Simulation summary

r²SCAN+rVV10 with HSE06 band edges gives a film of Mg2SiO4 (101) [Pnma] on Cu2CdGeSe4 (001) [I-42m] a band offset VBM(Mg2SiO4) − VBM(Cu2CdGeSe4) of -1.97 eV and a band offset CBM(Mg2SiO4) − CBM(Cu2CdGeSe4) of 3.98 eV.
r²SCAN+rVV10 predicts that the Fe (110)/SnO2 (110) interface (remark: this method failed a lab check: a work of adhesion's change between two substrates) has a work of separation of 2.40 J/m2, an interfacial work of adhesion (bounded above by 2γ of the metal) of 2.40 J/m2 and a wetting angle θ of 99 °.